DFT results

LAK run on trigonal MgZn2S2Se (P3m1, trigonal), (0001) in-plane biaxial strain of -3% finished: energy relative to the unstrained cell = 18.41 meV/atom, mean in-plane stress, positive in tension = -4.578 GPa
HSE06 run on YScO3 (R3c) finished: calculated smallest direct gap = 6.316 eV